Q: What does r2SCAN+SOC give for the neutral Sb vacancy (VSb) (site 2 of 2) in As4 In7 P1 Sb2 (No. 1) (28-atom cell, from the pure elements) (remark: doubtful: it includes the strain energy of another functional's geometry)?
A: The E_f is 2.51 eV.

Q: What does PBEsol give for the (010) surface of Mo3 Nb2 Ti1 (No. 38) (11.4 Å film)?
A: The calculated bandgap is 0.00 eV.

Q: What does r2SCAN give for N1 Zn1 Zr3 (No. 63)?
A: The mean density of states in a window of roughly ±0.4 eV centred on EF is 0.620 states/eV per atom.

Task: estimate the r2SCAN+D3(BJ) result for vanadium on the Zr site in Pd1 Si1 Zr1 (No. 62) (1 in 8).
Answer: substitution energy 1.87 eV

Task: estimate the HSE06 result for a sheet of Fe2NiTe2 (remark: doubtful: this k-mesh is coarse for a metal).
Answer: E_vac − EF 4.35 eV

Task: estimate the r2SCAN+D3(BJ) result for Ba1 O8 P2 Se1 (No. 12) (remark: doubtful).
Answer: harmonic mean of the directional hole effective masses 2.581 mₑ

Task: estimate the HSE06 result for the (10-10) surface of Al3 Fe1 La3 Si2 (No. 189) (6.1 Å film).
Answer: mean density of states in a window of roughly ±0.2 eV centred on EF 0.391 states/eV per atom, spin polarization around the Fermi energy -32.62 % and highest spin magnetic moment among all atomic sites 3.052 μB

Q: What does EV93 give for F2 O4 S1 Se1 Tl2 (No. 6) (remark: doubtful)?
A: The electron effective mass m* is 1.40 mₑ.

Task: estimate the r2SCAN result for Y on the In site (YIn) in In1 S1 (No. 58) (1 in 16).
Answer: substitution energy -2.22 eV

Q: What does MACE-MPA-0 (machine-learned potential) give for Hg substituting for Zn (next to 12 Zn) in TaZn7 (Fm-3m) (1 in 28)?
A: The substitution energy is 0.60 eV.

Task: estimate the BEEF-vdW result for Au3 Ca3 P1 Sb2 (No. 189).
Answer: volume 23.9 A^3/atom

Q: What does LAK give for the neutral La vacancy (VLa) in La1 O3 Y1 (No. 187) (30-atom cell)?
A: The total magnetization of the cell is 3 μB and the highest spin magnetic moment among all atomic sites is 0.230 μB.

Task: estimate the vdW-DF3-opt1 result for Pb substituting for Pt in Pt2Al3 (P-3m1) (1 in 18).
Answer: mean density of states in a window of roughly ±0.4 eV centred on EF 0.184 states/eV per atom

Task: estimate the PBEsol+DMFT result for Hf2 Ru1 (No. 139).
Answer: largest long-lived d-shell local moment in the paramagnetic state 0.057 μB, maximum equal-time d-shell moment 1.458 μB and quasiparticle mass enhancement factor m*/mb 1.040

Q: What does PBEsol give for the (010) surface of Hf1 Pd4 Pt3 (No. 71) (9.9 Å film)?
A: The surface energy is 2.19 J m-2.

Q: What does r2SCAN give for the (11-20) surface of Bi1 Ge1 Li1 Te3 (No. 156) (6.4 Å film)?
A: The E_vac − E_CBM is 4.19 eV.

Task: estimate the PET-OMAD-S (machine-learned potential) result for BaSrLa2Ni2O8 (Amm2) (remark: doubtful: the cell and its end members may not have kept one structure).
Answer: alloy formation enthalpy from the Cmcm parent compounds SrLaNiO4 and BaLaNiO4 2.986 meV atom⁻¹

Task: estimate the SevenNet-0 (machine-learned potential) result for Pt on the Sn site (PtSn) in chalcopyrite ZnSnP2 (No. 122) (1 in 10).
Answer: substitution energy -0.02 eV

Q: What does PBEsol give for the (110) surface of C1 Si2 (No. 141) (4.6 Å film) (remark: doubtful: the gap is so narrow that the bands may be crossed or inverted)?
A: The calculated minimum vertical band gap is 0.203 eV.

Task: estimate the PBEsol result for the (110) surface of TaCu2Zn3 (P4/mmm) (8.0 Å film).
Answer: mean density of states in a window of roughly ±0.2 eV centred on EF 0.491 states/eV per atom

Task: estimate the DD-PBE0 result for Mo3 Se6 Te2 W1 (No. 6).
Answer: calculated max. energy gap near EF 1.030 eV and calculated highest occupied to lowest unoccupied eigenvalue gap 1.030 eV

Q: What does r2SCAN give for the neutral Si vacancy (VSi) in Ba5 In1 Si2 (No. 140) (32-atom cell)?
A: The average outward relaxation of the first-neighbor shell around the defect is 0.012 angstrom and the maximum atomic displacement in the host lattice is 0.243 angstrom.

Q: What does PET-OMat-S (machine-learned potential) give for NbFeNiGa (I-4m2)?
A: The elastic tensor component C44 is 85.30 GPa, the Poisson's ratio (Hill) is 0.338, the longitudinal wave velocity of the polycrystalline aggregate is 5.661 km s⁻¹, the speed of sound (shear waves, polycrystal) is 2.799 km s⁻¹ and the ΘD (elastic) is 394.8 K.

Task: estimate the TASK result for the (100) surface of Cs2 I4 Mg1 (No. 139) (8.7 Å film).
Answer: E_vac − E_CBM 0.63 eV

Q: What does r2SCAN+SOC give for the (010) surface of monoclinic Pt3Si (3.9 Å film)?
A: The E_vac − EF is 5.13 eV.

Task: estimate the HSEsol result for the (100) surface of Mg1 Mn1 Si1 (No. 129) (9.5 Å film).
Answer: mean density of states in a window of roughly ±0.2 eV centred on EF 0.284 states/eV per atom and spin polarization around the Fermi energy 7.26 %

Task: estimate the r2SCAN+SOC result for P on the S site (P_S) in C1 S1 V2 (No. 166) (1 in 7).
Answer: mean density of states in a window of roughly ±0.4 eV centred on EF 0.640 states/eV per atom

Task: estimate the HSE03 result for the (11-20) surface of Sc2Zr3Zn2 (R3m) (4.8 Å film) (remark: doubtful: it includes the strain energy of another functional's geometry).
Answer: surface energy 1.47 J m-2

Task: estimate the SevenNet-0 (machine-learned potential) result for the (101) surface of Mn2GeSe4 (I-42m) (10.1 Å film) (remark: not the ground state).
Answer: surface energy 0.32 J m-2

Task: estimate the rVV10+SOC result for B1 Nb1 V1 (No. 139).
Answer: elastic tensor component C33 505.4 GPa, elastic tensor component C44 143.8 GPa, Poisson's ratio (Hill) 0.263, longitudinal wave velocity of the polycrystalline aggregate 7.635 km s⁻¹, speed of sound (shear waves, polycrystal) 4.333 km s⁻¹ and ΘD (elastic) 621.6 K

Q: What does PBEsol give for the (001) surface of Hf5 Ru6 Ta1 (No. 71) (13.6 Å film)?
A: The E_vac − EF is 4.35 eV.

Task: estimate the PBEsol result for the (110) surface of Ca4Au5In (P4/mmm) (7.6 Å film).
Answer: calculated bandgap 0.00 eV